Calculated properties

TiTaRu2 (Fm-3m), on the lattice of TiTaMo2
functional: GGA-PBE
remark: doubtful
density of states within about 0.2 eV of the Fermi energy: 0.982 states/eV per atom